When the neutral tin self-interstitial in NbSnPtS6 (P3m1) (relative to the pure elements, supercell of 36 atoms) is calculated with r2SCAN+rVV10, the defect formation energy is 0.62 eV.
We ran rVV10 on the neutral bismuth self-interstitial in PbBi2S4 (R-3m) (relative to the pure elements, supercell of 28 atoms) and found that its defect formation energy is 2.42 eV.
When a neutral silicon vacancy defect (site 3 of 6) in Si8C7Ge (Pmm2) (relative to the pure elements, supercell of 64 atoms) is calculated with rVV10 (remark: doubtful: it includes the strain energy of another functional's geometry), the defect formation energy is 4.95 eV.
When a neutral Nb vacancy (next to 3 Cu, 1 Ru and 4 W) in Nb4W2RuCu (R-3m) (32-atom cell, from the pure elements) is calculated with HSE06 (remark: doubtful: it includes the strain energy of another functional's geometry), the defect formation energy is 4.00 eV.
When the neutral carbon interstitial in Sc8Te (P-62m) (supercell of 27 atoms, under tellurium-rich conditions) is calculated with MS-B86bl (remark: doubtful: it includes the strain energy of another functional's geometry), the defect formation energy is -1.15 eV.
When a neutral As vacancy (site 2 of 2) in In4PAs3 (R-3m) (32-atom cell, from the pure elements) is calculated with PBEsol, the defect formation energy is 0.30 eV.
When a neutral germanium vacancy defect (site 1 of 2) in Si4CGe3 (P-4m2) (relative to the pure elements, supercell of 64 atoms) is calculated with optPBE-vdW (remark: doubtful: it includes the strain energy of another functional's geometry), the defect formation energy is 1.18 eV.
We ran LDA on the neutral nitrogen self-interstitial in TaMoCN (P3m1) (relative to the pure elements, supercell of 32 atoms) (remark: doubtful: it includes the strain energy of another functional's geometry) and found that its defect formation energy is 2.41 eV.